- α-cristobalite SiO2(101) surface with 4.9 single silanol groups/nm², reaction B-O-H* + TiCl4 → B-O-TiCl3* + HCl (next cycle's ligand exchange; following O-H* + BCl3 → O-BCl2* + HCl and then O-BCl2* + H2O → O-BCl(OH)* + HCl and then O-BCl(OH)* + H2O → O-B(OH)2* + HCl; the grafted B is bonded to one O of the surface), 1.63 nm² cell: transition-state theory on HSE06-D3(BJ)//r2SCAN+rVV10 (remark: r2SCAN+rVV10 missed its lab check on barriers) decadic logarithm of the unimolecular rate constant (s⁻¹) for reaction of the adsorbed complex at 300 °C 6.5, decadic logarithm of the unimolecular rate constant (s⁻¹) for reaction of the adsorbed complex at 400 °C 7.5